Computed values

Task: estimate the r2SCAN result for V substituted at the Mo position in non-crystalline Mo2C (average over sites) (remark: not checked against measurements; a learned potential made the glass; sites were chosen for an easy hop of the host's atom).
Answer: binding energy to a neighbouring Mo vacancy (positive if they attract) -0.13 eV, barrier to hop into a neighbouring Mo vacancy 0.69 eV and activation energy of the vacancy hop relative to Mo's own (barrier difference less binding) -0.05 eV

Task: estimate the RPBE on r2SCAN geometries result for Be on Mo's site in amorphous Mo2C (mean over sites) (remark: not checked against measurements; a learned potential made the glass; sites were chosen for an easy hop of the host's atom).
Answer: binding energy to a neighbouring Mo vacancy (positive if they attract) -0.02 eV, barrier to hop into a neighbouring Mo vacancy 0.64 eV and activation energy of the vacancy hop relative to Mo's own (barrier difference less binding) -0.16 eV

Q: What does RPBE on r2SCAN geometries give for Nb substituted at the Mo position in non-crystalline MoN (average over sites) (remark: not checked against measurements; a learned potential made the glass; only 2 sites gave a value; sites were chosen for an easy hop of the host's atom)?
A: The binding energy to a neighbouring Mo vacancy (positive if they attract) is 0.15 eV and the activation energy of the vacancy hop relative to Mo's own (barrier difference less binding) is -0.45 eV.